Task: estimate the r2SCAN result for Ca4Ga5As (space group Pm).
Answer: formation energy -0.77 eV/atom

Task: estimate the r2SCAN+rVV10 result for SnSb2Se3S (space group P21/m).
Answer: formation energy -0.34 eV/atom

Task: estimate the r2SCAN+rVV10 result for InGaGeTe (space group Pmma).
Answer: formation energy -0.15 eV/atom

Q: What does r2SCAN give for Cu3 O5 Si1 (space group Cmmm)?
A: The formation energy is -1.44 eV/atom.

Task: estimate the r2SCAN+U result for Bi10Fe8O27 (space group Cm).
Answer: formation energy -1.49 eV/atom

Task: estimate the r2SCAN+rVV10 result for Ga2 O3 Sn1 (space group P2_1).
Answer: formation energy -1.74 eV/atom

Q: What does r2SCAN give for As1 Fe1 Te1 (space group Pbca)?
A: The formation energy is -0.09 eV/atom.

Task: estimate the r2SCAN result for Ta3Si2 (space group P4/mbm).
Answer: formation energy -0.61 eV/atom

Task: estimate the r2SCAN result for B4 Mg5 (space group P6/mmm).
Answer: formation energy -0.03 eV/atom

Task: estimate the r2SCAN+rVV10 result for Bi1 F1 I2 (space group P-3m1).
Answer: formation energy -1.04 eV/atom

Q: What does r2SCAN give for Al1 Be1 Cu1 N4 W1 (space group I-4)?
A: The formation energy is -0.77 eV/atom.

Q: What does r2SCAN give for Cu9 Ge1 (space group P4/mmm)?
A: The formation energy is 0.09 eV/atom.

Q: What does HSE06 give for Al3 Ba2 La4 O18 Ti2 W1 (space group P-3)?
A: The formation energy is -3.20 eV/atom.

Q: What does r2SCAN give for B4 Er1 Mn1 Ru2 (space group P-6m2)?
A: The formation energy is -0.33 eV/atom.

Task: estimate the r2SCAN result for B12 Co1 Fe4 N12 S2 Se3 (space group C2/m).
Answer: formation energy -1.08 eV/atom

Task: estimate the r2SCAN result for Ba1 O6 Ti1 Y2 (space group C2/m).
Answer: formation energy -3.56 eV/atom